First-principles data

GeO2, Al migration by the interstitial mechanism, α-quartz, charge +1
functional: RPA+ on r²SCAN's orbitals
remark: this method missed its lab check
migration barrier (in all three dimensions): 2.83 eV